Calculated properties

crystal & space group & system & functional & remark & result \\
\hline
vapor-phase NH$_3$ addition to RuO$_4$ producing RuO$_2$(NH$_2$O)(OH) & - & - & PW6B95-D3(BJ)//ωB97X-D3(BJ) & not checked against measurements & molar reaction enthalpy Δ$_r$H at T = 298 K -42.8 kJ/mol \\
gaseous Ag(MeCp) & - & name: (methylcyclopentadienyl)silver & ωB97M-V//ωB97X-D3(BJ) & - & Ag 5s character of the excess-electron orbital in the relaxed anion 80 %; C 2p character of the excess-electron orbital in the relaxed anion 10 %; fraction of the relaxed anion's excess-electron orbital outside the occupied free-atom shells 8 %; RMS orbital radius of the additional electron in the relaxed negative ion 2.4 Å \\
a 4-atom Ni cluster on Co(0001) & - & lowest form found, unreacted with the surface & RPBE & the same calculation in r2SCAN+rVV10 missed its lab check & binding energy per atom relative to isolated adatoms (positive = bound) 0.33 eV; binding energy of one atom to the rest of the adsorbed cluster, relative to an isolated adatom (positive if bound) 0.50 eV; E/atom above the bulk metal 0.53 eV; average binding energy per atom of the supported cluster, free-atom reference (positive = bound) 3.60 eV; ΔE of fission into supported clusters of size 2 and 2 0.76 eV \\
amorphous InGaZnO4 of low density (5.24 g/cm³) & - & O atom (of those within 4 Å) whose 1s level changes most at an O vacancy (charge 0) & r²SCAN with a full core hole & such values missed their lab check; a learned potential made the glass; some sites include a lasting rearrangement of the glass & normalized first moment of the O K-edge absorption spectrum over 528–548 eV (1 eV broadening, calibrated to the measured ZnO peak, 17-site average) 538.52 eV; O K-edge absorption centroid (528–548 eV, 1 eV broadening, calibrated to the measured ZnO peak, minimum over 17 sites) 538.11 eV; O K-edge XANES centroid energy (max. of 17 sites, range 528–548 eV, broadening 1 eV, calibrated to the expt. ZnO peak) 538.81 eV; site-to-site scatter of the normalized first moment of the O K-edge absorption spectrum (1σ, 17 sites) 0.23 eV; centroid of the O K-edge X-ray absorption spectrum from 528 to 548 eV, broadened by 1 eV, aligned to the experimental peak of ZnO and averaged over the 4 O sites coordinated by 1 In and 2 Ga 538.57 eV; centroid of the O K-edge X-ray absorption spectrum between 528 and 548 eV, broadened by 1 eV, aligned to the experimental peak of ZnO and averaged over the 3 sites where O is coordinated by 1 In, 1 Ga and 1 Zn 538.47 eV \\
Si(100)-(2×1) slab with one OH at the same end of every dimer in a row and one H at the opposite end & - & C atom (in CO; bonded to O, and to 2 Si of the surface) of reacted CO (inserted into a surface Si-Si bond), 0.85 nm⁻² coverage & PBEsol ΔSCF on r²SCAN+rVV10 geometries & not checked against measurements; other products may be lower; less sure, as electrons probably drifted into a level that the hole pulls down & C 1s binding energy shift relative to C bonded to O in gas-phase CO -6.56 eV \\
Cl adsorbed on clean Pt(110), coverage 2.3 nm⁻² & - & surface area of 0.87 nm² per cell & r²SCAN+rVV10 & its electronic state is in doubt; r2SCAN+rVV10's magnetism here may be an artefact; this method missed its lab check on level shifts & surface work function 5.61 eV; work function change upon surface modification 0.27 eV \\
metathesis reaction CuCl + SiH(CH$_3$)$_3$ → CuH + SiCl(CH$_3$)$_3$ in the gas phase & - & - & transition-state theory with Eckart tunneling on r²SCAN-D4//ωB97X-D3(BJ) & not checked against measurements; overstated, as the saddle lies below the reactants; the pair may be trapped as a complex & base-10 logarithm of the limiting high-pressure rate constant k$_∞$ in cm³ molecule⁻¹ s⁻¹ at 100 °C -9.7; base-10 logarithm of the limiting high-pressure rate constant k$_∞$ in cm³ molecule⁻¹ s⁻¹ at 200 °C -9.7; base-10 logarithm of the limiting high-pressure rate constant k$_∞$ in cm³ molecule⁻¹ s⁻¹ at 300 °C -9.7; base-10 logarithm of the limiting high-pressure rate constant k$_∞$ in cm³ molecule⁻¹ s⁻¹ at 400 °C -9.8 \\
Σ67 (337)[1-10] symmetric tilt grain boundary in rock-salt TaC & - & - & RPBE & not checked against measurements & W$_{sep}$ 3.47 J/m² \\
TiO$_2$ with a rutile-type crystal structure & - & (110) film strained 25% of the way to the lattice of SnO2, space group Ima2, the ideal rutile cell's axes a ≤ b, single domain at 0 K and fixed strain & DFT-PBEsol & the same calculation in r2SCAN+rVV10 missed its lab check; functionals disagree on whether it's polar; the field probably drives it into or near another form; the cell is polar, so this may be a frozen ferroelectric's response; undoped rutile TiO2 comes out much too soft & secant permittivity along the film normal between ±1 MV/cm 189; out-of-plane polarization change ΔP$_⊥$ under an applied field of 1 MV/cm 16.69 μC/cm²; out-of-plane energy storage density at 1 MV/cm 9.68 J/cm³ \\
monoclinic ZrO$_2$ & - & vanadium-for-Zr substitution, charge +1, atom: O with 1 V at 1.73 Å and 2 Zr at 2.33 to 2.34 Å, 1.7 Å from the defect & HSE06 ΔSCF on r²SCAN geometries & such values missed their lab check & ΔE$_B$(O 1s) relative to the same site in the perfect lattice 1.07 eV; O 1s XPS chemical shift vs. the mean of all oxygen sites in the defect-free crystal 0.82 eV \\
N$_2$H$_4$* dissociation to NH$_2$NH* and H* on Ir(111) with 1.2 preadsorbed methylcyclopentadienyl groups per nm² & - & in-plane cell area 1.61 nm² & harmonic transition-state theory on RPBE//rev-vdW-DF2 & any barrier to entering the layer is left out & log10 of the unblocked reaction probability per gas-surface encounter at 300 °C (no blocking by the layer) -6.1 \\
fcc Rh Σ5 (001) twist grain boundary containing P & - & 1 solute atom per 0.72 nm² & DFT-r2SCAN & only its sign was checked against measurements & solute-induced change in the work of separation per solute atom in the Rice-Wang model, lowest-energy site on either fracture surface (negative = embrittling) -1.44 eV; segregation-induced change in ideal work of fracture per unit area, solute at its most stable site on either fracture surface -0.32 J/m² \\
CCN* → C2* + N* on the Si-terminated tetragonal WSi$_2$(112) surface & - & - & harmonic transition-state theory on rev-vdW-DF2 & this method missed its lab check on barriers; a much lower path may exist & log10(k$_1$/s⁻¹), forward step, T = 200 °C -4.5; log10(k$_1$/s⁻¹), forward step, T = 300 °C -1.5; log10(k$_1$/s⁻¹), forward step, T = 400 °C 0.7; 300 °C reverse rate constant per site at unit coverages, log10(k/s⁻¹) 1.8 \\
Mg-Si co-doped wurtzite AlN with 8.33% Mg and 8.33% Si on the cation sites & - & (0001) film, equibiaxial strain +3%, one SQS realization (Al$_{40}$Mg$_4$Si$_4$N$_{48}$), single polarization domain & DFT (LDA) & not checked against measurements & piezoelectric stress constant e33 2.36 C m⁻²; piezoelectric stress constant e31 -0.50 C m⁻²; piezoelectric stress constant e15 -0.16 C m⁻²; e31,f -1.51 C m⁻² \\
HfF$_4$(100) & - & reaction Hf* + 4 F* + 3 CH3COOH(g) → Hf vacancy + HfF(CH3COO)3(g) + 3 HF(g) at a top Hf atom (originally bonded to 6 F), surface area of 1.52 nm² per cell & HSE06-D3(BJ)//r²SCAN+rVV10 & r2SCAN+rVV10 missed its lab check on which materials etch & energy of the overall reaction per atom removed 3.40 eV \\
gaseous WHF5⁻ & - & doublet, anion of: pentafluorohydridotungsten & ωB97X-D3(BJ) & - & net atomic charge of tungsten in the Hirshfeld scheme 0.57 e; net atomic charge of hydrogen in the Hirshfeld scheme -0.18 e; lowest net atomic charge on F from Hirshfeld population analysis -0.34 e; most positive fluorine Hirshfeld atomic charge -0.23 e; Hirshfeld spin population ρ$_{spin}$(W) 0.81; Hirshfeld spin population ρ$_{spin}$(H) 0.01 \\
amorphous multicomponent oxide with In, Ga and Zn cations in a mole ratio of 2:2:1 & - & O atom (bonded to 4 In at 2.10 to 2.18 Å), quenched structure 5, no defects & r²SCAN with semicore states & such values missed their lab check; a learned potential made the glass & C_Q (e²qQ/h) of ¹⁷O 3.45 MHz \\
amorphous Al$_2$O$_3$ on the (001) surface of bixbyite In$_2$O$_3$ & - & O atom (bonded to 3 Al at 1.84 to 2.14 Å and 1 In at 2.32 Å; 1.1 Å into the amorphous Al2O3 from the interface) in a stack & HSE06 ΔSCF & atoms' shifts narrowly missed their lab check; one small model of the interface; includes this model's interface dipole & core-level O 1s binding-energy shift (relative to the mean line inside the bixbyite In2O3) 0.48 eV \\
monoclinic HfO$_2$ & - & H-N pair ($\mathrm{H_{i}}$–$\mathrm{N_{i}}$), charge 0, C1 symmetry, local vibrational mode: the 3rd highest of 4, a bend or wag of H across its bond to N & RPBE at r²SCAN's lattice & - & wave number within the harmonic approximation 967 cm⁻¹ \\
YAuSn & P6$_3$mc, hexagonal & structure optimized with r2SCAN & r²SCAN with spin–orbit coupling + Boltzmann transport with a constant mean free path & the same calculation in r2SCAN missed its lab check; the mean Hall coefficient's sign depends on the scattering that is assumed & ordinary R$_H$ (B ∥ a, B → 0, 295 K) -73.6 ×10⁻¹⁰ m³/C; ordinary part of the weak-field Hall coefficient at 295 K for H//c (R$_H$ < 0 if electron-like) 39.6 ×10⁻¹⁰ m³/C; ordinary Hall effect (OHE) coefficient averaged over orientations at 295 K (weak field, negative for electrons) -35.9 ×10⁻¹⁰ m³/C \\
gas-phase reaction In(guan) → In + guan & - & guan: N,N'-diisopropyl-2-dimethylamidoguanidinato & a collision-limit estimate on r²SCAN-D4//PBE0-D3(BJ) & not checked against measurements; spin-orbit coupling is treated only roughly & upper bound on log10(k∞/s⁻¹) at 200 °C -16.8; upper bound on log10(k∞/s⁻¹) at 300 °C -10.9; upper bound on log10(k∞/s⁻¹) at 400 °C -6.7 \\
gaseous PbOCl & - & name: chlorooxolead & ωB97X-D3(BJ) & - & harmonic vibrational frequency of mode 1 of 3 (ascending order) 120 cm⁻¹; harmonic vibrational frequency of mode 2 of 3 (ascending order) 332 cm⁻¹; harmonic vibrational frequency of mode 3 of 3 (ascending order) 534 cm⁻¹ \\
Ruddlesden-Popper Sr2TiO4 with 1 Pb for Sr in 4 formula units & - & stress-free, space group Cm & DFT-PBEsol & not checked against measurements & calculated band-gap energy 1.13 eV \\
the Zr vacancy on Si-terminated CrB-type ZrSi(010) & - & ideal cut, lowest-energy termination & r²SCAN + transition-state theory with r²SCAN vibrations & this method missed its lab check on pure metals' adatoms; uses lower magnetic states in which it wasn't relaxed & log10 of the defect diffusivity perpendicular to [001] in cm²/s at 300 °C -26.9; log₁₀ δD (surface mass transport, cm³/s, 100 °C, across [001], stoichiometric) -76.0; log₁₀ δD (surface mass transport, cm³/s, 300 °C, across [001], stoichiometric) -52.1; log₁₀ δD (surface mass transport, cm³/s, 400 °C, across [001], stoichiometric) -45.5 \\